DFT results

[DFT-r2SCAN] CaRhAl5 in P4/mmm: ab-plane electron-phonon resistivity at 300 K = 14.02 uOhm cm, phonon resistivity ρ_ph parallel to c at T = 300 K = 22.85 uOhm cm, λ_ep = 0.348, electron mean free path λ (300 K) = 10.77 nm
[r²SCAN+rVV10] WPtNi2 in I-4m2: heat of formation = -0.17 eV per atom
[PET-OMat-S (machine-learned potential)] CsNaHgS2 in I-4m2: elastic tensor component C44 = 5.33 GPa, Poisson's ratio (Voigt–Reuss–Hill average) = 0.288, longitudinal sound velocity v_l (polycrystalline) = 2.627 km s⁻¹, transverse acoustic velocity v_T in polycrystalline form = 1.434 km s⁻¹, θ_D from the mean sound velocity = 154.6 K
[DFT-r2SCAN] Al5P4Sb in I-4: mean atomic volume = 22.1 Å^3/atom
[DFT-HSE06] TiAl3-type Pd3In in I4/mmm, uniaxial [110] strain of +2.25%, laterally clamped (remark: without LO-TO splitting): highest Γ-point phonon frequency = 189 cm^-1
[DFT-HSE06] Mg2NbCu3 in P4/mmm: heat of formation = 0.01 eV per atom
[DFT-r2SCAN] BaCd2AgZn in I4mm: electronic DOS in a window of about ±0.2 eV centered on the Fermi energy = 0.630 states/eV per atom
[rev-vdW-DF2] Ba4Zn2Bi3P in Cm: computed band gap = 0.36 eV
[r²SCAN+rVV10] VMoS2Se2 in P-6m2: heat of formation = -0.93 eV per atom
[GW (G₀W₀@r²SCAN)] ZrMo2O8 in C2/c: computed minimum vertical band gap = 4.703 eV
[DFT-PBEsol] Hf5NbAu2 in P-4m2: electronic DOS in a window of about ±0.4 eV centered on the Fermi energy = 0.809 states/eV per atom, G_H = 76.67 GPa, E_Hill = 196.6 GPa, highest phonon frequency at q = 0 for the cell used in the calculation = 246.6 cm^-1, mixing enthalpy with respect to Pm-3n Nb3Au and Pm-3n Hf3Au = -19.27 meV atom⁻¹, Poisson's ratio (Voigt–Reuss–Hill average) = 0.282
[DFT-r2SCAN] Sc2S3 in P2_1/m (remark: without LO-TO splitting): highest Γ-point phonon frequency = 386 cm^-1